First-principles data

AlCoFe2Sc2 in C2/m ((100) plane strained biaxially by -1%) was studied in SevenNet-l3i5 (machine-learned potential), where its strain energy equals 1.390 meV atom⁻¹ and its average in-plane normal stress (+ tensile, − compressive) equals -1.534 GPa.

Within DFT-r2SCAN, FePdS2 in P-6m2 (-3% uniaxial strain along [0001]) (remark: doubtful) is found to have a strain energy of 17.33 meV atom⁻¹ and a tension-positive uniaxial stress of -11.86 GPa.

antiperovskite SnBa3O ((001) plane strained biaxially by -3%) was studied in DFT-r2SCAN, where its strain energy equals 17.02 meV atom⁻¹ and its average in-plane normal stress (+ tensile, − compressive) equals -2.972 GPa.

Within DFT-PBEsol, CsBiSSe in R3m (-0.8% biaxial strain in the (0001) plane) is found to have a strain energy of 0.807 meV atom⁻¹ and an average in-plane normal stress (+ tensile, − compressive) of -0.522 GPa.

Pd3Ti in Pmmn (+3% (001) biaxial strain, out-of-plane dimension fixed) was studied in DFT-PBEsol, where its strain energy equals 33.11 meV atom⁻¹ and its average in-plane normal stress (+ tensile, − compressive) equals 11.65 GPa.

Within DFT (LDA), cubic K2SnCl6 in Fm-3m (-1% biaxial strain in the (001) plane) is found to have a strain energy of 0.527 meV atom⁻¹ and an average in-plane normal stress (+ tensile, − compressive) of -0.348 GPa.

Within PET-MAD-S 1.6 (machine-learned potential), Cu2MgSiSSe3 in Cm ((001) plane strained biaxially by -0.8%) is found to have a strain energy of 0.587 meV atom⁻¹ and an average in-plane normal stress (+ tensile, − compressive) of -0.573 GPa.

Within DFT-r2SCAN, CdCu2GeTe4 in I-4 ((001) plane strained biaxially by -4.5%) is found to have a strain energy of 25.46 meV atom⁻¹ and an average in-plane normal stress (+ tensile, − compressive) of -3.263 GPa.

Ni7Mo in P-6m2 (+1% (0001) biaxial strain, out-of-plane dimension fixed) was studied in PET-OMat-S (machine-learned potential), where its strain energy equals 3.399 meV atom⁻¹ and its average in-plane normal stress (+ tensile, − compressive) equals 4.729 GPa.

Ag3LaGa2O6 in C2/m (-2% uniaxial strain along [100]) was studied in DFT-r2SCAN, where its strain energy equals 2.615 meV atom⁻¹ and its tension-positive uniaxial stress equals -2.988 GPa.

RuLaBa2O6 in R-3 (+1.6% strain along [1-100], no Poisson relaxation) was studied in SevenNet-l3i5 (machine-learned potential), where its strain energy equals 2.024 meV atom⁻¹ and its tension-positive uniaxial stress equals 2.655 GPa.

RhAs in Pnma (+1.6% uniaxial strain along [001], other dimensions held) was studied in DFT-r2SCAN (remark: doubtful), where its strain energy equals 2.667 meV atom⁻¹.